compound	case	method	remark	surface excess stress parallel to the cell edge of length 3.19 Å (positive values indicate tension) [N/m]	surface stress f_⊥ (perpendicular to the 3.19 Å cell edge, positive for tension) [N/m]	abs. shear surface stress (along the 3.19 Å cell axis) [N/m]
a free-standing (10-10) film of 8 cation layers cut from wurtzite (P63mc) GaN	bare	r²SCAN+rVV10	not checked against measurements	-2.01	-1.17	0.00